Computed values

DFT-HSE06 gives a substitutional O impurity at the N site next to a missing Al atom (O<sub>N</sub>–v<sub>Al</sub>) in AlN (aluminium nitride) (q = 0, S = 1, approx. Cs point group) a net spin on all the Al atoms of 0.01 electrons, a net spin on all the N atoms of 1.99 electrons and a net spin on all the O atoms of 0.00 electrons.

r²SCAN on HSE06 geometries predicts that Cu in an interstitial position (Cu<sub>i</sub>) in alpha-aluminium oxide (q = 0, S = 1/2, approximately C1 symmetry) (remark: this charge is never the stable one) has a net spin on all the Al atoms of 0.29 electrons, a net spin on all the Cu atoms of 0.23 electrons and a net spin on all the O atoms of 0.48 electrons.